First-principles data

compound  system  method  remark  ¹⁷O QCC (C_Q) [MHz]
melt-quenched amorphous InGaZnO4 (quench rate 3 K/ps)  O atom (bonded to 2 In, 1 Ga and 1 Zn; 2.99 Å from the defect) at an O vacancy (charge +2; the missing O was bonded to 2 In and 2 Ga; nearest metals Ga at 2.0 Å, Ga at 2.3 Å, In at 2.5 Å, In at 2.5 Å and Ga at 3.0 Å)  LAK on r²SCAN geometries  such values missed their lab check; a learned potential made the glass  -1.18